{"compound": "trigonal CoIr2", "space_group": "P-3m1", "method": "optB86b-vdW", "electronic density of states near the Fermi level (within about 0.4 eV) [states/eV per atom]": 1.208, "spin polarization ratio near the Fermi energy [%]": -13.39, "largest local spin magnetic moment μ_spin [Bohr magnetons]": 1.432}
{"compound": "trigonal Mo2S3Te3Zr", "space_group": "P3m1", "system": "constrained to the Hf2ZrS3Te3 lattice", "method": "rVV10", "lowest optical-branch frequency at the BZ center (negative for an imaginary mode) [cm⁻¹]": 13.42}
{"compound": "MgOF", "space_group": "C2/m", "method": "DFT (PBEsol)", "total (electronic + ionic) dielectric constant": 8.3}
{"compound": "Tl2LiYI6", "space_group": "Fm-3m", "method": "SevenNet-0 (machine-learned potential)", "formation energy from the elements [eV/atom]": -1.16}
{"compound": "orthorhombic GaHfW", "space_group": "Imma", "method": "WC", "electronic density of states near the Fermi level (within about 0.2 eV) [states/eV per atom]": 0.655}
{"compound": "rhombohedral IrNaSe2", "space_group": "R3m", "method": "PET-OMat-S (machine-learned potential)", "C44 [GPa]": 9.44, "Hill-averaged Poisson ratio": 0.305, "polycrystalline longitudinal elastic wave velocity vl [km/s]": 3.493, "speed of sound (shear waves, polycrystal) [km/s]": 1.851, "θD from elastic constants [K]": 222.0}
{"compound": "Ta2W2Mo", "space_group": "C2/m", "method": "DFT (PBEsol)", "formation energy from the elements [eV/atom]": -0.10}
{"compound": "tetragonal VW2", "space_group": "I4/mmm", "system": "+4.5% shear deformation between [001] and [110]", "method": "TM", "calculated band gap [eV]": 0.00}
{"compound": "rhombohedral CdSSeSr", "space_group": "R3m", "method": "LDA (VWN)", "harmonic mean of the directional hole effective masses [m0]": 0.516}
{"compound": "Pt2Cu5Ni", "space_group": "I4/mmm", "method": "r2SCAN meta-GGA", "density ρ [g/cm^3]": 12.87, "⟨dNN⟩ [Å]": 2.591, "a-axis lattice constant [Å]": 5.183, "length of lattice vector c [Å]": 7.366, "average distance from Ni to its 12 nearest neighbors [Å]": 2.596, "average distance from Cu to its 12 nearest neighbors [Å]": 2.596}
{"compound": "cubic BCaCo3", "space_group": "Pm-3m", "method": "DFT (PBEsol)", "net magnetic moment μ [μ_B/atom]": 0.38}
{"compound": "tetragonal Cl5In2K3", "space_group": "I4/mmm", "system": "constrained to the K3In2Br5 lattice", "method": "mBEEF", "calculated band gap [eV]": 3.06}
{"compound": "Mg2ZnAl", "space_group": "P63/mmc", "method": "optB88-vdW", "remark": "doubtful: it includes the strain energy of another functional's geometry", "formation energy from the elements [eV/atom]": 0.00}
{"compound": "monoclinic GeMgO8P2", "space_group": "C2/m", "system": "uniaxial strain ∥ [001]: -2%", "method": "r2SCAN+D3(BJ)", "remark": "without LO-TO splitting", "top zone-centre optical mode [cm⁻¹]": 1261}
{"compound": "GeBi4STe6", "space_group": "P-3m1", "method": "r2SCAN+rVV10", "formation energy from the elements [eV/atom]": -0.26}
{"compound": "tetragonal Al2Co2Ti", "space_group": "I4/mmm", "method": "EAM (force field)", "lowest optical-branch frequency at the BZ center (negative for an imaginary mode) [cm⁻¹]": 105.8}
{"compound": "orthorhombic AsGaInSb", "space_group": "Pmm2", "method": "PET-OMAD-S (machine-learned potential)", "bulk modulus B0 [GPa]": 50}
{"compound": "orthorhombic AlC2Nb2", "space_group": "Immm", "method": "MACE-MPA-0 (machine-learned potential)", "formation energy from the elements [eV/atom]": -0.23}
{"compound": "RbLiHfF6", "space_group": "P312", "method": "PET-MAD-S 1.6 (machine-learned potential)", "modulus of rigidity (Hill average) [GPa]": 13.18, "Hill-averaged Young's modulus [GPa]": 34.28, "C11 [GPa]": 52.14, "C12 [GPa]": 22.85, "C13 [GPa]": 17.19, "C33 [GPa]": 42.12}
{"compound": "triclinic In2SSe5", "space_group": "P1", "system": "uniaxial strain ∥ [001]: +2%, transverse dimensions constant", "method": "HSE06+D3(BJ)", "remark": "without LO-TO splitting", "top zone-centre optical mode [cm⁻¹]": 308}
{"compound": "monoclinic AuGeTe4", "space_group": "C2/m", "system": "ε_biax = +2.4% in the (010) plane", "method": "MACE-MPA-0 (machine-learned potential)", "lowest optical-branch frequency at the BZ center (negative for an imaginary mode) [cm⁻¹]": 41.54}
{"compound": "tetragonal Ge7Si", "space_group": "P-4m2", "method": "DFT-LDA", "V/N [Å³ per atom]": 21.8}
{"compound": "tetragonal MgSc2Sn", "space_group": "P4/mmm", "method": "PET-OMat-S (machine-learned potential)", "modulus of rigidity (Hill average) [GPa]": 38.31, "Hill-averaged Young's modulus [GPa]": 95.78, "C11 [GPa]": 110.7, "C12 [GPa]": 30.29, "C13 [GPa]": 50.97, "C33 [GPa]": 89.25}
{"compound": "tetragonal CuHfPd2", "space_group": "P4/mmm", "method": "DFT (PBEsol)", "calculated band gap [eV]": 0.00}